Simulation summary

Task: estimate the r²SCAN ΔSCF result for an O atom (neighbours Zn at 1.95 Å (which has 4 O), In at 2.09 Å (5 O), In at 2.16 Å (6 O), In at 2.23 Å (5 O); 2.56 Å from the defect) at an O vacancy holding one H (charge +1; as H on metal; the missing O was bonded to 3 In and 1 Zn; nearest metals Zn at 1.8 Å, In at 2.2 Å, In at 2.3 Å, In at 2.8 Å and In at 2.9 Å) in amorphous oxide of In and Zn in the atomic ratio 1:1 (remark: not checked against measurements; a learned potential made the glass; without the cell's charged background, about 0.2 eV higher per unit of positive charge).
Answer: ΔBE(O 1s) relative to the O mean in the defect-free film 0.20 eV